* monoclinic ordered Hf0.25Zr0.75O2 [Pm, No. 6]: r2SCANh (remark: doubtful: it includes the strain energy of another functional's geometry) energy of mixing from HfO2 and ZrO2 in the Pnma structure 0.834 meV/atom